First-principles data

tungsten (no grain boundaries, completely diffuse surface scattering, orientation average) was studied in r2SCAN + a Boltzmann size-effect model, where its thin-film resistivity at 295 K (5 nm thick) equals 13.1 μΩ cm, its thin-film resistivity at 295 K (10 nm thick) equals 9.24 μΩ cm, its thin-film resistivity at 295 K (20 nm thick) equals 7.09 μΩ cm and its thin-film resistivity at 295 K (50 nm thick) equals 5.74 μΩ cm.

Within r2SCAN + a Boltzmann size-effect model, Ca$_2$Pd$_3$Ge [R$\bar{3}$m] (single-crystalline, (10$\bar{1}$0) top surface, I ∥ [$\bar{1}$2$\bar{1}$0], specularity parameter p = 0 at all surfaces) (remark: not checked against measurements; its bulk resistivity comes from a calculation that missed its lab check) is found to have a thin-film resistivity at 295 K (5 nm thick) of 38.7 μΩ cm, a thin-film resistivity at 295 K (10 nm thick) of 28.6 μΩ cm and a thin-film resistivity at 295 K (20 nm thick) of 23.1 μΩ cm.

L12 ScRh$_3$ ((110) single crystal, in-plane transport perpendicular to [001], fully diffuse surface scattering (p = 0)) was studied in r2SCAN + a Boltzmann size-effect model (remark: not checked against measurements; its bulk resistivity comes from a calculation that missed its lab check), where its thin-film resistivity at 295 K (5 nm thick) equals 20.3 μΩ cm, its thin-film resistivity at 295 K (10 nm thick) equals 17.3 μΩ cm and its thin-film resistivity at 295 K (20 nm thick) equals 15.7 μΩ cm.

NbAu2 [P6/mmm] ((0001) top surface, current in that plane and perpendicular to [11-20], single crystal with fully diffuse surfaces) was studied in PBEsol + a Boltzmann size-effect model (remark: not checked against measurements; its bulk resistivity comes from a calculation that missed its lab check; the phonons aren't converged; the lattice has imaginary phonons at 295 K in one or more functionals), where its thin-film resistivity at 295 K (5 nm thick) equals 47.4 μΩ cm, its thin-film resistivity at 295 K (10 nm thick) equals 36.7 μΩ cm and its thin-film resistivity at 295 K (20 nm thick) equals 30.5 μΩ cm.

Within r2SCAN + a Boltzmann size-effect model, ε-Ti2N [P42/mnm] ((111) top surface, current along [10-1], single crystal with fully diffuse surfaces) (remark: not checked against measurements; its bulk resistivity comes from a calculation that missed its lab check) is found to have a thin-film resistivity at 295 K (5 nm thick) of 51.0 μΩ cm, a thin-film resistivity at 295 K (10 nm thick) of 40.6 μΩ cm and a thin-film resistivity at 295 K (20 nm thick) of 35.3 μΩ cm.

beta-tungsten monoboride [Cmcm] (single-crystalline, (010) top surface, I ∥ [001], specularity parameter p = 0 at all surfaces) was studied in r2SCAN + a Boltzmann size-effect model (remark: not checked against measurements; its bulk resistivity comes from a calculation that missed its lab check), where its thin-film resistivity at 295 K (5 nm thick) equals 16.2 μΩ cm, its thin-film resistivity at 295 K (10 nm thick) equals 13.6 μΩ cm and its thin-film resistivity at 295 K (20 nm thick) equals 12.2 μΩ cm.

Within r2SCAN + a Boltzmann size-effect model, Cr3Si-type Mo$_3$Sn ((001) single crystal, in-plane transport perpendicular to [100], fully diffuse surface scattering (p = 0)) (remark: not checked against measurements; its bulk resistivity comes from a calculation that missed its lab check) is found to have a thin-film resistivity at 295 K (5 nm thick) of 27.7 μΩ cm, a thin-film resistivity at 295 K (10 nm thick) of 22.5 μΩ cm and a thin-film resistivity at 295 K (20 nm thick) of 19.9 μΩ cm.

Within r2SCAN + a Boltzmann size-effect model, fcc calcium (single-crystalline, (110) top surface, I ∥ [1$\bar{1}$0], specularity parameter p = 0 at all surfaces) is found to have a thin-film resistivity at 295 K (5 nm thick) of 14.5 μΩ cm, a thin-film resistivity at 295 K (10 nm thick) of 10.5 μΩ cm and a thin-film resistivity at 295 K (20 nm thick) of 8.30 μΩ cm.

Within r2SCAN + a Boltzmann size-effect model, ScGe [Cmcm] ((111) top surface, current along [1-10], single crystal with fully diffuse surfaces) (remark: not checked against measurements; its bulk resistivity comes from a calculation that missed its lab check) is found to have a thin-film resistivity at 295 K (5 nm thick) of 79.5 μΩ cm, a thin-film resistivity at 295 K (10 nm thick) of 58.0 μΩ cm and a thin-film resistivity at 295 K (20 nm thick) of 47.0 μΩ cm.

Mg [Im-3m] ((001) top surface, current along [100], single crystal with fully diffuse surfaces) was studied in r2SCAN + a Boltzmann size-effect model (remark: the phonons aren't converged; the lattice has imaginary phonons at 295 K in one or more functionals), where its thin-film resistivity at 295 K (5 nm thick) equals 13.5 μΩ cm, its thin-film resistivity at 295 K (10 nm thick) equals 10.3 μΩ cm and its thin-film resistivity at 295 K (20 nm thick) equals 8.32 μΩ cm.

Within r2SCAN + a Boltzmann size-effect model, MnP-type PdSi [Pnma] ((101) top surface, current in that plane and perpendicular to [010], single crystal with fully diffuse surfaces) (remark: not checked against measurements; its bulk resistivity comes from a calculation that missed its lab check) is found to have a thin-film resistivity at 295 K (5 nm thick) of 31.4 μΩ cm, a thin-film resistivity at 295 K (10 nm thick) of 23.3 μΩ cm and a thin-film resistivity at 295 K (20 nm thick) of 18.8 μΩ cm.

delta-Ni$_5$Ga$_3$ ((010) surface on top, [001] current flow, single-crystal, purely diffuse surfaces, a the shorter of the a and b axes) was studied in r2SCAN + a Boltzmann size-effect model (remark: not checked against measurements; its bulk resistivity comes from a calculation that missed its lab check), where its thin-film resistivity at 295 K (5 nm thick) equals 21.0 μΩ cm, its thin-film resistivity at 295 K (10 nm thick) equals 17.2 μΩ cm and its thin-film resistivity at 295 K (20 nm thick) equals 15.1 μΩ cm.

hexagonal palladium silicide (single-crystalline, (10$\bar{1}$1) top surface, I ∥ [$\bar{1}$2$\bar{1}$0], specularity parameter p = 0 at all surfaces) was studied in r2SCAN + a Boltzmann size-effect model (remark: not checked against measurements; its bulk resistivity comes from a calculation that missed its lab check; the phonons aren't converged), where its thin-film resistivity at 295 K (5 nm thick) equals 49.2 μΩ cm, its thin-film resistivity at 295 K (10 nm thick) equals 37.0 μΩ cm and its thin-film resistivity at 295 K (20 nm thick) equals 30.6 μΩ cm.

Mo$_2$CoB$_2$ [Immm] (single-crystalline, (001) top surface, I ∥ [100], specularity parameter p = 0 at all surfaces) was studied in r2SCAN + a Boltzmann size-effect model (remark: not checked against measurements; its bulk resistivity comes from a calculation that missed its lab check), where its thin-film resistivity at 295 K (5 nm thick) equals 28.2 μΩ cm, its thin-film resistivity at 295 K (10 nm thick) equals 24.3 μΩ cm and its thin-film resistivity at 295 K (20 nm thick) equals 22.3 μΩ cm.

Within r2SCAN + a Boltzmann size-effect model, rhodium metal ((001) single crystal, in-plane transport perpendicular to [110], fully diffuse surface scattering (p = 0)) is found to have a thin-film resistivity at 295 K (5 nm thick) of 8.14 μΩ cm, a thin-film resistivity at 295 K (10 nm thick) of 6.33 μΩ cm and a thin-film resistivity at 295 K (20 nm thick) of 5.37 μΩ cm.

Al$_3$Ir [P6$_3$/mmc] ((10$\bar{1}$1) single crystal, in-plane transport perpendicular to [$\bar{1}$2$\bar{1}$0], fully diffuse surface scattering (p = 0)) was studied in r2SCAN + a Boltzmann size-effect model (remark: not checked against measurements; its bulk resistivity comes from a calculation that missed its lab check; the lattice has imaginary phonons at 295 K in one or more functionals), where its thin-film resistivity at 295 K (5 nm thick) equals 66.6 μΩ cm, its thin-film resistivity at 295 K (10 nm thick) equals 50.5 μΩ cm and its thin-film resistivity at 295 K (20 nm thick) equals 40.9 μΩ cm.